* monoclinic Sr2WAgO6 (#12), H_i[0], periodic cell with 30 atoms: r²SCAN N(E) within ~0.4 eV of E_F 0.200 states/eV per atom
* rhombohedral RuIrNi2Al4 (#166), (11-20) surface, slab thickness = 6.2 Å: HSE work function 4.87 eV
* monoclinic SrPtAlGaSi (#5): LDA computed band-gap energy 0.00 eV
* orthorhombic Ta6Mo5Co (#71), (001) surface, slab thickness = 20.2 Å: EAM (force field) E_surf 2.22 J/m2